Calculated properties

crystal  symmetry  case  functional  remark  result
stannic sulfide  I-42d  (110) face, 8.7 Å thick  rVV10  doubtful: it includes the strain energy of another functional's geometry  surface energy 0.65 J/m²
ordered Ga0.4Al0.6As0.8Sb0.2  R3m  (11-20) face, 6.1 Å thick  PBE+D4  -  electron affinity 4.95 eV